Simulation summary

H-terminated Si(111) (one H per top Si atom) with 2.6 HCl per nm² adsorbed, reaction HCl(g) → HCl(surface, split or whole), 1.15 nm² cell by r2SCAN+rVV10 (remark: this method missed its lab check on metals; a rebuilt layer, which a real surface needn't reach) -> mean differential reaction energy over the range from zero to this coverage -0.67 eV
GaN(0001) with 75% of the surface Ga atoms terminated by NH₂ and 25% by NH₃, after adsorption of 1.0 HF/nm², reaction HF(g) → HF(surface, split or whole), 1.05 nm² cell by (RPA+rSE)@PBEsol//r2SCAN+rVV10 (remark: not checked against measurements; the polar slab has an unscreened field) -> mean differential reaction energy over the range from zero to this coverage -1.64 eV
Cl-covered 4H-SiC(112̄0) (bare starting surface, 11.2 Cl nm⁻²), reaction Cl(g) → Cl(surface), 1.07 nm² cell by r2SCAN+rVV10 (remark: this method missed its lab check on metals; a rebuilt layer, which a real surface needn't reach) -> mean differential reaction energy over the range from zero to this coverage -3.34 eV
initially bare α-MoO3(010), after replacing 3.1 O per nm² by S, reaction O(surface) + 1/2 S2(g) → S(surface) + 1/2 O2(g), 1.29 nm² cell by RPBE//r2SCAN+rVV10 (remark: not checked against measurements; the slab may be too thin) -> mean differential reaction energy over the range from zero to this coverage 1.66 eV